DFT results

Q: What does HSE give for an O atom (bonded to 1 H at 1.00 Å and 2 Hf at 2.07 to 2.21 Å; bonded to the added H; 2.2 Å into the amorphous HfO2 from the interface) at an O vacancy with added 2 H (charge +4; 1.8 Å into the amorphous HfO2 from the interface) in a stack of a-HfO₂/a-InGaZn₄O₇ stack (remark: one small model of the interface; includes a wider rearrangement of the stack; the passivant doesn't stay bonded at the defect)?
A: The intrinsic-atomic-orbital (IAO) charge of O (ground state) is -0.79 e.

Task: estimate the HSE result for an O atom (bonded to 3 Hf at 2.02 to 2.25 Å; 2.3 Å from the defect's centre; 3.3 Å into the amorphous HfO2 from the SiO2/HfO2 interface nearest the channel's upper face) at an O vacancy (charge +2; 2.7 Å into the amorphous HfO2 from the SiO2/HfO2 interface nearest the channel's upper face) in a stack of HfO₂/SiO₂/Si(001) (remark: one small model of the interface).
Answer: intrinsic-atomic-orbital (IAO) charge of O (ground state) -0.77 e

Q: What does HSE give for an O atom (bonded to 2 Si at 1.62 Å with an angle of 123°; 4.8 Å from the defect's centre; 5.7 Å into the amorphous SiO2 from the interface) at an O vacancy (charge 0; 3.2 Å into the amorphous SiO2 from the interface) in a stack of a-SiO₂/a-InGaZnO₄ stack (remark: one small model of the interface)?
A: The intrinsic-atomic-orbital (IAO) charge of O (ground state) is -0.93 e.

Q: What does HSE give for an O atom (bonded to 2 Si at 1.63 to 1.64 Å with an angle of 132°; 2.5 Å from the defect's centre; 2.8 Å into the amorphous SiO2 from the interface) at an O vacancy (charge 0; 2.7 Å into the amorphous SiO2 from the interface) in a stack of SiO₂/Si₀.₅Ge₀.₅(001) strained to Si (remark: one small model of the interface; the alloy is an ordered stand-in)?
A: The intrinsic-atomic-orbital (IAO) charge of O (ground state) is -0.92 e.

Task: estimate the HSE result for an O atom (bonded to 1 Zn at 1.92 Å and 2 In at 2.03 to 2.12 Å; 2.9 Å from the defect's centre; 5.9 Å into the amorphous In3GaZn2O8 from the interface) at an O vacancy with added N (charge +1; 7.0 Å into the amorphous In3GaZn2O8 from the interface) in a stack of amorphous Al2O3 on amorphous In3GaZn2O8 (remark: one small model of the interface; includes a wider rearrangement of the stack).
Answer: intrinsic-atomic-orbital (IAO) charge of O (ground state) -0.99 e

Task: estimate the HSE result for an O atom (bonded to 2 Ge at 1.74 to 1.78 Å with an angle of 140°; 3.7 Å from the defect's centre; 1.8 Å into the amorphous GeO2 from the interface) at a Ge dangling bond (backed by three Ge) (charge 0; spin moment 1 μB; 0.8 Å into the Ge from the interface) in a stack of GeO2 on Ge(001) (remark: one small model of the interface).
Answer: intrinsic-atomic-orbital (IAO) charge of O (ground state) -0.81 e

Task: estimate the HSE result for an O atom (bonded to 2 Si at 1.71 to 1.76 Å and 1 Zr at 2.17 Å; 1.5 Å from the defect's centre; 0.7 Å into the amorphous SiO2 from the interface) at an O vacancy (charge +2; 0.3 Å into the amorphous ZrO2 from the interface) in a stack of a-ZrO₂/a-SiO₂ stack (remark: one small model of the interface; includes a wider rearrangement of the stack; atoms move off their sites).
Answer: intrinsic-atomic-orbital (IAO) charge of O (ground state) -0.89 e

Task: estimate the HSE result for an O atom (bonded to 3 Zr at 2.07 to 2.15 Å; 2.5 Å from the defect's centre; 0.6 Å into the amorphous ZrO2 from the interface) at an O vacancy (charge -2; 1.9 Å into the amorphous ZrO2 from the interface) in a stack of a-ZrO₂/a-Al₂O₃ stack (remark: one small model of the interface; the atoms were relaxed in a higher electronic state).
Answer: intrinsic-atomic-orbital (IAO) charge of O (ground state) -0.75 e

Task: estimate the HSE result for an added O atom (bonded to 2 Si at 1.59 to 1.65 Å with an angle of 120°; 0.5 Å into the Si from the interface) at interstitial O (charge 0; 0.5 Å into the Si from the interface) in a stack of Si₄O₅N₂ layer on the (001) surface of silicon (remark: one small model of the interface).
Answer: intrinsic-atomic-orbital (IAO) charge of O (ground state) -0.90 e

Task: estimate the HSE result for an O atom (bonded to 2 Ga at 1.81 to 1.89 Å and 1 Zn at 1.92 Å; 3.8 Å from the defect's centre; 5.7 Å into the amorphous InGa3Zn2O8 from the other interface) at an O vacancy with added 2 H (charge +2; 5.9 Å into the amorphous InGa3Zn2O8 from the interface) in a stack of a-HfO₂/a-InGa₃Zn₂O₈ stack (remark: one small model of the interface; includes a wider rearrangement of the stack; atoms move off their sites; the passivant doesn't stay bonded at the defect).
Answer: intrinsic-atomic-orbital (IAO) charge of O (ground state) -0.94 e

Q: What does HSE give for an O atom (bonded to 1 Ga at 1.99 Å, 2 Zn at 2.03 to 2.04 Å and 1 Sn at 2.17 Å; bonded to the added Sn; 2.4 Å into the amorphous InGaZnO4 from the interface) at Sn on Ga's site with added H (charge +2; 2.0 Å into the amorphous InGaZnO4 from the interface) in a stack of a-Al₂O₃/a-InGaZnO₄ stack (remark: one small model of the interface; includes a wider rearrangement of the stack)?
A: The intrinsic-atomic-orbital (IAO) charge of O (ground state) is -1.05 e.

Task: estimate the HSE result for an O atom (bonded to 2 Hf at 1.90 to 1.92 Å with an angle of 141°; 2.7 Å from the defect's centre; 0.7 Å into the monoclinic HfO2 from the interface) at an O vacancy (charge 0; 3.4 Å into the monoclinic HfO2 from the interface) in a stack of monoclinic HfO₂(001) slab supported on non-crystalline SiO₂ (remark: one small model of the interface).
Answer: intrinsic-atomic-orbital (IAO) charge of O (ground state) -0.67 e

Q: What does HSE give for an O atom (bonded to 2 Al at 1.82 to 1.88 Å and 1 Ge at 1.86 Å; 2.0 Å from the defect's centre; 1.7 Å into the amorphous Al2O3 from the interface) at a Ge dangling bond (backed by three Ge) with added F (charge 0; 0.1 Å into the amorphous Al2O3 from the interface) in a stack of Al2O3 on Ge(001) (remark: one small model of the interface; includes a wider rearrangement of the stack)?
A: The intrinsic-atomic-orbital (IAO) charge of O (ground state) is -0.81 e.

Task: estimate the HSE result for an O atom (bonded to 2 Hf at 2.01 to 2.28 Å and 1 Zr at 2.09 Å; 3.2 Å from the defect's centre; 2.9 Å into the orthorhombic Hf0.5Zr0.5O2 from the interface) at an O vacancy (charge -2; 4.5 Å into the orthorhombic Hf0.5Zr0.5O2 from the interface) in a stack of o-Hf₀.₅Zr₀.₅O₂(100) on a-SiO₂ (remark: one small model of the interface; the alloy is an ordered stand-in).
Answer: intrinsic-atomic-orbital (IAO) charge of O (ground state) -0.76 e

Task: estimate the HSE result for an O atom (bonded to 2 Hf at 1.97 Å with an angle of 148°; 1.0 Å from the defect's centre; 2.6 Å into the amorphous HfO2 from the interface) at an O vacancy (charge +2; 2.7 Å into the amorphous HfO2 from the interface) in a stack of HfO₂ layer on the (001) surface of silicon (remark: one small model of the interface; includes a wider rearrangement of the stack; atoms move off their sites).
Answer: intrinsic-atomic-orbital (IAO) charge of O (ground state) -0.76 e

Q: What does HSE give for an O atom (bonded to 3 Al at 1.72 to 1.93 Å; 4.1 Å from the defect's centre; 3.3 Å into the amorphous Al2O3 from the interface) at an O vacancy (charge 0; 2.8 Å into the amorphous Al2O3 from the interface) in a stack of Al₂O₃/In₀.₅Ga₀.₅As(001) stack (As-terminated substrate) (remark: one small model of the interface; the alloy is an ordered stand-in)?
A: The intrinsic-atomic-orbital (IAO) charge of O (ground state) is -0.92 e.